DFT results

Crystal & Space group & Method & Formation energy [eV per atom] \\
\hline
RbCu3TeSe & P3m1 & rSCAN & -0.4 \\
half-Heusler LaPdBi & - & PBEsol & -1.0 \\
ZrNi2Cu intermetallic & I-4m2, no. 119 & r2SCAN+rVV10 & -0.3 \\
ZnLaAg2 & R-3m & LDA & -0.2 \\